Formula	Symmetry	Case	Functional	Result
LuAcNa2Se4	P2/m	-	DD-RSH-CAM	calculated band gap 3.37 eV
beta-Cu2HgI4	I-42m	+3% uniaxial strain along [001], other dimensions held	DFT (PBEsol)	lowest optical phonon at the zone centre (negative if imaginary) 38.51 cm⁻¹
ZnCuLa2N	P4/mmm	-	PET-OMat-S (machine-learned potential)	elastic constant C44 38.11 GPa; highest zone-centre vibration of the computed cell 586.4 cm⁻¹; Poisson's ratio (Hill average) 0.291; longitudinal speed of sound in a polycrystal 4.315 km/s; transverse speed of sound in a polycrystal 2.345 km/s; elastic Debye temperature 282.6 K
GaPS2TeSe	P1	-	PET-OMAD-S (machine-learned potential)	energy of formation -0.26 eV/atom